Simulation summary

Crystal & Symmetry & System & Theory & Calculated energy gap [eV] \\
\hline
V$_{2}$MoCr & Fm$\bar{3}$m, no. 225 & [110] axis strained by +1.5%, remaining dimensions unchanged & LDA & 0.00 \\